{"formula": "Cs4ZnBeSn2Te8", "sg": "Cc", "xc": "r2SCAN+rVV10", "bulk modulus K [GPa]": 20}
{"formula": "KNbS2", "sg": "P-6m2", "xc": "r2SCAN+rVV10", "bulk modulus K [GPa]": 81}
{"formula": "LaScSb2", "sg": "R-3m", "xc": "r²SCAN", "bulk modulus K [GPa]": 62}
{"formula": "Hf4N3", "sg": "I-43m", "xc": "r²SCAN", "bulk modulus K [GPa]": 230}
{"formula": "orthorhombic VCeO3", "xc": "r2SCAN+U", "bulk modulus K [GPa]": 181}
{"formula": "ErYSe2", "sg": "P4/mmm", "xc": "r²SCAN", "bulk modulus K [GPa]": 88}
{"formula": "InBi2K2RbS6", "sg": "No. 164", "xc": "r2SCAN+rVV10", "bulk modulus K [GPa]": 47}
{"formula": "VSrCs2O4", "sg": "No. 11", "xc": "r2SCAN+U", "bulk modulus K [GPa]": 41}
{"formula": "HgCa2Si", "sg": "No. 225", "xc": "r²SCAN", "bulk modulus K [GPa]": 47}
{"formula": "Ca2Na4O", "sg": "No. 164", "xc": "r²SCAN", "bulk modulus K [GPa]": 17}
{"formula": "Ti9Sc8ZnN18", "sg": "No. 162", "xc": "r²SCAN", "bulk modulus K [GPa]": 251}
{"formula": "Ta2SnO6", "sg": "No. 8", "xc": "r²SCAN", "bulk modulus K [GPa]": 76}
{"formula": "Li3Lu6Ag3Mg20S32", "sg": "R32", "xc": "r²SCAN", "bulk modulus K [GPa]": 74}
{"formula": "Tb4ZrAl15", "sg": "R-3m", "xc": "r²SCAN", "bulk modulus K [GPa]": 86}
{"formula": "Al2FeSi2", "sg": "No. 12", "xc": "r²SCAN", "bulk modulus K [GPa]": 120}
{"formula": "InZr4N3", "sg": "P63/mmc", "xc": "r²SCAN", "bulk modulus K [GPa]": 184}
{"formula": "Tc2MoTi", "sg": "No. 225", "xc": "r²SCAN", "bulk modulus K [GPa]": 262}
{"formula": "MnNi4O5", "sg": "No. 87", "xc": "r2SCAN+U", "bulk modulus K [GPa]": 200}
{"formula": "Mo4W4V", "sg": "No. 69", "xc": "r²SCAN", "bulk modulus K [GPa]": 287}
{"formula": "AlMgLiF6", "sg": "No. 102", "xc": "r²SCAN", "bulk modulus K [GPa]": 90}
{"formula": "MgTe", "sg": "No. 166", "xc": "r²SCAN", "bulk modulus K [GPa]": 50}
{"formula": "NbBiO4", "sg": "No. 15", "xc": "r2SCAN+rVV10", "bulk modulus K [GPa]": 148}
{"formula": "K8SnBi4", "sg": "Fd-3m", "xc": "r2SCAN+rVV10", "bulk modulus K [GPa]": 14}
{"formula": "Ti2DyLaO5S2", "sg": "No. 12", "xc": "r²SCAN", "bulk modulus K [GPa]": 115}